Computed values

crystal; space group; system; functional; remark; average electron effective mass [m_0]
Zn2In3GaTe8; C2; -; DFT-PBEsol; -; 0.10
Sc₄AlInN₆; No. 5; -; DFT-PBE; -; 0.42
laffittite (AgHgAsS₃); -; -; DFT (r2SCAN); -; 0.65
Ga₂TaNbO₈; No. 122; -; DFT-PBEsol; -; 0.56
skippenite (Bi₂Se₂Te); -; -; DFT (LDA); -; 0.11
In₃Al₃SbP₃As₂; No. 8; -; DFT-PBE; -; 0.08
BiSbS₂I₂; No. 31; -; r2SCAN+D3(BJ); -; 0.38
Al2SeS; P63mc; sheet, 3 layers; r2SCAN+rVV10; doubtful; 0.51
InS; No. 12; 2D slab, layer count 3; r2SCAN+D4; doubtful; 0.38
W3S5Se; Cm; -; r2SCAN+D3(BJ); doubtful; 0.55
WSeTe; No. 164; 2D slab, 1 monolayer; DFT (LDA); -; 0.30
Sc₂AlN₃; No. 71; -; DFT (LDA); doubtful; 0.30
ordered In₀.₅Al₁.₅O₃; No. 146; -; DFT-PBE; -; 0.36
NaCl-type SrS; -; -; DFT (r2SCAN); -; 0.42
In₃Se₂S; No. 8; -; PBE+D3; -; 0.09
MgZnCdO3; Cm; -; DFT-PBE; -; 0.19
CaCdI4; P2/m; sheet, 3 layers; PBE+D3; -; 0.46
MgHg3ZnTe5; Imm2; -; optB88-vdW; doubtful: the gap is so narrow that the bands may be inverted; 0.03
GeSb₂Se₄; No. 160; -; rev-vdW-DF2; doubtful: the gap is so narrow that the bands may be inverted; 0.15
Sn₂Ge₂S₃Te; No. 6; 2D slab, 1 monolayer; rev-vdW-DF2; -; 0.23
Al₂Ga₄Se₃S₃; -; 2D slab; DFT (LDA); -; 0.24
Sn₃Se₂S₄; No. 2; -; DFT (LDA); -; 0.33
ZrGeO₄; No. 65; -; SCAN; -; 0.39
WMo3TeS4Se3; Pm; -; r2SCAN+rVV10; doubtful; 0.61